DFT results

- AgNiTe [F-43m]: DFT-r2SCAN reflectance trough wavelength 650 nm, reflectance at the dip minimum 25 %
- Y2RuGa6 [P-3m1]: DFT-r2SCAN reflectance trough wavelength 550 nm, reflectance at the dip minimum 54 %
- Sr3Ag4Al4 [I-43m]: DFT-r2SCAN reflectance trough wavelength 400 nm, reflectance at the dip minimum 47 %
- La2PtSn4 [Amm2]: DFT-r2SCAN reflectance trough wavelength 450 nm, reflectance at the dip minimum 46 %
- NiSn2 [Fm-3m]: DFT-r2SCAN reflectance trough wavelength 410 nm, reflectance at the dip minimum 48 %
- Hf2PdZn16 [R3m]: DFT-r2SCAN reflectance trough wavelength 490 nm, reflectance at the dip minimum 52 %
- La2CuAu [P21/m]: DFT-r2SCAN reflectance trough wavelength 410 nm, reflectance at the dip minimum 36 %
- Ca4PtAg2 [R-3m]: DFT-r2SCAN reflectance trough wavelength 440 nm, reflectance at the dip minimum 42 %
- W2Ga2Al7 [C2/m]: DFT-r2SCAN reflectance trough wavelength 610 nm, reflectance at the dip minimum 47 %
- SrNiCu2Ga4 [R-3m]: DFT-r2SCAN reflectance trough wavelength 520 nm, reflectance at the dip minimum 45 %
- Zr4CuZn [P4/mmm]: DFT-r2SCAN reflectance trough wavelength 520 nm, reflectance at the dip minimum 55 %
- Ca2Pt3InSi4 [P-4m2]: DFT-r2SCAN reflectance trough wavelength 470 nm, reflectance at the dip minimum 35 %
- Hf2FeRu [P4/mmm]: DFT-r2SCAN reflectance trough wavelength 690 nm, reflectance at the dip minimum 47 %
- MgHfZr2C [P4/mmm]: DFT-r2SCAN reflectance trough wavelength 580 nm, reflectance at the dip minimum 45 %
- Hf4AuGeN2 [P-6m2]: DFT-r2SCAN reflectance trough wavelength 390 nm, reflectance at the dip minimum 45 %
- Sc3Ni2Ir [P4/mmm]: DFT-r2SCAN reflectance trough wavelength 500 nm, reflectance at the dip minimum 33 %
- Sr6BiO8 [Fm-3m]: DFT-r2SCAN reflectance trough wavelength 440 nm, reflectance at the dip minimum 9 %
- Mg2CuGa [Cmcm]: DFT-r2SCAN reflectance trough wavelength 610 nm, reflectance at the dip minimum 65 %
- Sc3Pt2Ga3 [P-62m]: DFT-r2SCAN reflectance trough wavelength 420 nm, reflectance at the dip minimum 47 %
- Zr4GeTe5 [C2/m]: r2SCAN+rVV10 reflectance trough wavelength 440 nm, reflectance at the dip minimum 32 %
- CaIrGe [P4/nmm]: DFT-r2SCAN reflectance trough wavelength 410 nm, reflectance at the dip minimum 31 %
- ZrNb4S8 [P63/mmc]: DFT-r2SCAN reflectance trough wavelength 450 nm, reflectance at the dip minimum 35 %
- MgPd2In [Fm-3m]: DFT-r2SCAN reflectance trough wavelength 410 nm, reflectance at the dip minimum 29 %
- Mg4Cu2Ga3 [C2/m]: DFT-r2SCAN reflectance trough wavelength 630 nm, reflectance at the dip minimum 65 %